RPBE run on Σ3 (22-1)/(001)[1-10] ATGB in CsCl-type IrAl (remark: not checked against measurements) finished: grain-boundary energy, γGB = 0.891 J/m2
DFT-HSE06 run on Σ5 (310)[001] symmetric tilt grain boundary in diamond-cubic C (remark: not checked against measurements) finished: grain-boundary energy, γGB = 2.719 J/m2
DFT-PBEsol run on Σ83(735) STGB with tilt axis [11-2] in fcc Al (remark: the same calculation in r2SCAN missed its lab check) finished: grain-boundary energy, γGB = 0.578 J/m2
DFT-r2SCAN run on the asymmetric 55.9° tilt grain boundary about [110], (-1 1 11)/(-7 7 5) in CsCl-type RuAl (remark: not checked against measurements) finished: grain-boundary energy γGB = 1.7 J/m2